First-principles data

formula; symmetry; method; position of the reflectivity dip [nm]; reflectivity at the dip [%]
tetragonal BaScPt₂Zn; I4̄m2; r2SCAN; 500; 35
orthorhombic Ba₃Au₂Ge₂; Immm; r2SCAN; 660; 38
Y6AsP2S3; C2/m; r2SCAN; 640; 3
hexagonal Sc₆RuSn₂; P6̄2m; r2SCAN; 430; 43
SrRhPdGe2; I-4m2; r2SCAN; 490; 36
monoclinic Sc₅CCl₈; C2/m; r2SCAN; 730; 19
trigonal Ti₄Al₂CN; P3̄m1; r2SCAN; 650; 44
rhombohedral YMg₂Au₄Sn; R3̄m; r2SCAN; 670; 62